DFT results

formula	case	method	remark	result
bulk diffusion of Ti in Rh	-	PBEsol	the same calculation in r2SCAN missed its lab check	energy of substitutional Ti above the most favourable Ti configuration there 0.00 eV; energy of the Ti–vacancy complex on Rh sites above the most stable Ti configuration there 1.97 eV
grain-boundary diffusion of Ti along the Σ11 (332)[1-10] symmetric tilt boundary of fcc Al	-	RPBE	the same calculation in r2SCAN missed its lab check	energy of substitutional Ti above the most favourable Ti configuration there 0.00 eV; energy of the Ti–vacancy complex on Al sites above the most stable Ti configuration there 0.40 eV; Ti interstitial(cy) energy relative to the Ti ground-state configuration there 0.41 eV
Ti diffusion along the coincidence interface of Cu(111) with Ti-terminated TiN(111)	matched at 4:3 surface cells, rotated by 30°, TiN strained by -2.4% and -2.4%	PBEsol	the same calculation in r2SCAN missed its lab check; an idealized interface	energy of substitutional Ti above the most favourable Ti configuration there 0.00 eV; energy of the Ti–vacancy complex on Cu sites above the most stable Ti configuration there 0.98 eV
intergranular diffusion of Ti along the Σ13 (510)[001] symmetric tilt grain boundary of bcc Mo	-	r2SCAN	this method missed its lab check	energy of substitutional Ti above the most favourable Ti configuration there 0.00 eV; energy of the Ti–vacancy complex on Mo sites above the most stable Ti configuration there 1.24 eV; Ti interstitial(cy) energy relative to the Ti ground-state configuration there 1.53 eV
Ti diffusion along the coincidence interface of Ru(0001) with Ta-terminated WC-type TaN(0001)	matched at 16:13 surface cells, rotated by 13.9°, TaN strained by 2.2% and 2.2%	r2SCAN	this method missed its lab check; an idealized interface	energy of substitutional Ti above the most favourable Ti configuration there 0.00 eV; energy of the Ti–vacancy complex on Ru sites above the most stable Ti configuration there 1.35 eV